Computed values

| crystal | symmetry | system | method | remark | result |
|---|---|---|---|---|---|
| silicon | - | complex of Cr in an interstitial position and substitutional Au (Cr_i–Au_Si), defect charge -1, total spin 2, approximate point group Cs | PBEsol on HSE06 geometries | not a gapped ground state in this method; sensitive to the k-mesh | net spin on all the Au atoms -0.05 electrons; net spin on all the Cr atoms 2.67 electrons; net spin on all the Si atoms 1.38 electrons |
| hydroxylated monoclinic HfO2(-111), with 2.3 terminal OH and 2.3 bridging OH per nm² | - | band of the Al-O stretch of OH bonded to Al and Hf (mixed with the bend of OH bonded to Al and Hf; one mode per cell) at the reacting site after the step O-H* + AlMe3 → O-AlMe2* + CH4, 1.3 nm² cell | rev-vdW-DF2 | such values missed their lab check in r2SCAN+rVV10; the product may have lower forms | harmonic wavenumber 580 cm-1 |
| rock-salt SrO with 2 Mg for Sr in 16 formula units | - | one quasi-random cell, stress-free | r²SCAN+rVV10 | not checked against measurements | energy relative to 0.875 rock-salt SrO + 0.125 rock-salt MgO 185.9 meV per formula unit |
| threefold-coordinated Ge atom with one dangling bond and three Ge neighbours, near the interface between SiO2 and Ge(001) | - | 0.7 Å into the Ge from interface 1, total charge 0, reaction: Ge• + HCl → Ge-Cl + H | RPBE | one path at one site in one model; the released atom ends up bonded, not free; an end point may not be fully relaxed; the reactants have a lower arrangement; not checked against measurements | energy of the initial state relative to the neutral dangling bond alone and HCl in the gas 1.45 eV |
| Ag at the coincidence interface of Mo(110) with O-terminated α-quartz SiO2(0001) | - | one solute atom per 1.19 nm², matched at 17:6 surface cells, rotated by 4.7°, SiO2 strained by -0.9% and -4.3% | PBEsol | not checked against measurements; an idealized interface, with no sites tried inside the SiO2; the partner has distorted | segregation energy from a substitutional site in bulk Mo (negative if bound) (most stable site) -1.77 eV |
| c-boron nitride | - | complex of H in an interstitial position and C substituting for N (H_i–C_N), net charge -1, electron spin 1/2, roughly Cs local symmetry | PBEsol on HSE06 geometries | this charge is never the stable one | net spin on all the B atoms 0.68 electrons; net spin on all the C atoms 0.02 electrons; net spin on all the H atoms 0.05 electrons; net spin on all the N atoms 0.25 electrons |
| free-standing (110) slab of tetragonal (P42/nmc) Hf0.5Zr0.5O2 with 6 cation layers | - | orientation referred to a 3.6 × 3.6 × 5.2 Å cell, alternate Hf and Zr planes, 1 replacements of 3 O by 2 N on each surface per 26 Å² cell | r²SCAN+rVV10 | not checked against measurements; it may have no barrier to the lower form; only metastable; the k-mesh can miss a band edge | electron affinity (from the bulk band edge, face with the higher vacuum level) 3.58 eV; electron affinity (from the bulk band edge, face with the lower vacuum level) 1.94 eV |
| single interstitial In atom in a-Hf41Si11N48 | - | initially placed in the largest voids and relaxed, averaged over sites | r2SCAN | a learned potential made the glass | Bader charge of In (at the easiest hop's saddle) -0.24 e; Bader volume of In (at the easiest hop's saddle) 25.8 Å³; magnetic moment of In (at the easiest hop's saddle) 0 μB; distance from In to its nearest atom (at the easiest hop's saddle) 2.35 Å |
| bare Si0.5Ge0.5(100), with buckled dimers (p(2×2)) | - | C atom (bonded to 3 H and Si; one of 2 alike) of intact adsorbed SiMe2(NMe2)2, coverage 0.82 per nm² | r²SCAN ΔSCF on r²SCAN+rVV10 geometries | not checked against measurements; one random arrangement of the alloy; at best metastable, as a reacted form is lower | core-level C 1s binding-energy shift (relative to C bonded to 3 H and Si in gaseous SiMe2(NMe2)2) -0.11 eV; initial-state part of the C 1s shift (relative to C bonded to 3 H and Si in gaseous SiMe2(NMe2)2) 1.59 eV; final-state (screening) part of the C 1s shift (relative to C bonded to 3 H and Si in gaseous SiMe2(NMe2)2) -1.70 eV |
| reaction Cu(P(CH3)3)(Cp)* → Cu(Cp)* + P(CH3)3* on Al-terminated θ-CuAl2(001) precovered with 6.6 CH3 per nm² | - | slab cell with a surface area of 1.83 nm² | RPBE//rev-vdW-DF2 | the surface itself rearranges; the layer rearranges into a higher form than its reference, and a lower one may exist | energy of the transition state relative to the gas-phase reactant 2.79 eV |
| Ta3B4 | Immm | orientation-averaged, single crystal, diffuse surface scattering (p = 0) | RPBE + a Boltzmann size-effect model | not checked against measurements; its bulk resistivity comes from a calculation that missed its lab check | thin-film resistivity at 295 K (5 nm thick) 20.6 μΩ cm; thin-film resistivity at 295 K (10 nm thick) 15.7 μΩ cm; thin-film resistivity at 295 K (20 nm thick) 13.0 μΩ cm; thin-film resistivity at 295 K (50 nm thick) 11.4 μΩ cm |
| Al3Sc | Pm-3m | randomly placed Zr atoms on Sc sites, 5.8 per 100 lattice sites, or 23% of the Sc sites | PBEsol | - | shortest distance from Zr to the nearest Zr 4.05 Å; shortest distance from Zr to the nearest Sc 4.06 Å; shortest distance from Zr to the nearest Al 2.87 Å; shortest distance from Sc to the nearest Sc 4.06 Å; shortest distance from Sc to the nearest Al 2.86 Å; shortest distance from Al to the nearest Al 2.86 Å |
| calcium fluoride | Fm-3m | F self-interstitial (F_i), total magnetic moment 0 μB for q = +1 and 1 μB for q = 0 | r2SCAN | the spin is unsure; may be a broken-symmetry spin state; one charge would lose its carrier to a band; such energies were too low in their lab check | vertical emission energy if radiative (electron capture at charge +1) 5.82 eV; vertical photoionization energy (hole release from charge +1) 2.21 eV |
| Si(CH3)3(OH)(a) → Si(CH3)3(a) + OH(a) on the tungsten (110) surface | - | - | harmonic transition-state theory on RPBE//rev-vdW-DF2 | - | log10 of the forward rate constant in s⁻¹ (200 °C) 0.7; log10 of the forward rate constant in s⁻¹ (300 °C) 2.5; log10 of the forward rate constant in s⁻¹ (400 °C) 3.8; log10 of the backward rate constant in s⁻¹ (300 °C, per site at unit coverages) 3.3; log10 of the reaction probability per collision from the gas (300 °C) -13.3 |
| aqueous [Ge(C6H5O3)(OH)4]⁻ | - | octahedral, singlet, ligand bound by 1 carbonyl O and 1 phenolic O; ligand, in any protonation state: maltolate | B3LYP-D4/C-PCM with no outer waters | - | highest harmonic wavenumber 3817 cm-1 |
| Ir-on-Ir(111) thermal ALD (Ir(hfac)(CO)2 → CH3CH2OH) | - | doses: 10 Pa for 2 s then 100 Pa for 10 s, with 5 s purges, hfac: hexafluoroacetylacetonate | a mean-field microkinetic model on optB88-vdW//rev-vdW-DF2 (worse than guessing on published processes) | this model missed its lab check; the model has no sink for the precursor's carbon, so any that stays limits growth; no growth of Ir, with solid C favoured; that may be false, as this functional puts deposition too far uphill | net Ir growth per cycle (100 °C) 0.00 atoms/nm²; net Ir growth per cycle (200 °C) 0.00 atoms/nm²; net Ir growth per cycle (300 °C) 0.00 atoms/nm²; net Ir growth per cycle (400 °C) 0.00 atoms/nm² |